At the PBEsol level, Zn4SeS2Te (I-4) shows an E_f of -0.66 eV per atom.